Calculated properties

formula	symmetry	functional	remark	result
Al4 As1 Sb3	Pm3̄m	HSE	doubtful	density of states N(E) averaged over approximately E_F ± 0.4 eV 0.416 states/eV per atom
Co1 Ge1 La1	P4/nmm	r2SCAN+rVV10	-	density of states N(E) averaged over approximately E_F ± 0.4 eV 0.658 states/eV per atom; spin polarization ratio near the Fermi energy -15.10 %; maximum local spin moment 1.415 μB
Mo6BGe2	P-31m	GGA-PBEsol	-	density of states N(E) averaged over approximately E_F ± 0.4 eV 0.768 states/eV per atom; elastic stiffness c11 223.5 GPa; elastic stiffness c12 110.7 GPa; elastic stiffness c13 140.4 GPa; elastic stiffness c33 268.7 GPa; elastic stiffness c44 15.39 GPa
AlB2-type NbB2	P6/mmm	HSE	-	density of states N(E) averaged over approximately E_F ± 0.4 eV 0.296 states/eV per atom
Al1 Co3 Y2	R3̄m	r²SCAN	-	density of states N(E) averaged over approximately E_F ± 0.4 eV 1.032 states/eV per atom; highest phonon frequency at q = 0 for the cell used in the calculation 364.0 cm^-1
Fe9 Si2 Sn1	Immm	DFT-LDA	-	density of states N(E) averaged over approximately E_F ± 0.4 eV 1.060 states/eV per atom; spin polarization ratio near the Fermi energy 6.87 %; maximum local spin moment 2.445 μB
Mg3ZnCd	Cm	rev-vdW-DF2	-	density of states N(E) averaged over approximately E_F ± 0.4 eV 0.330 states/eV per atom
Nb3 Rh1	Pm3̄n	GGA-PBEsol	-	density of states N(E) averaged over approximately E_F ± 0.4 eV 0.911 states/eV per atom; Hill shear modulus 92.71 GPa; E_Hill 243.9 GPa; elastic stiffness c11 411.6 GPa; elastic stiffness c12 124.0 GPa; elastic stiffness c44 68.59 GPa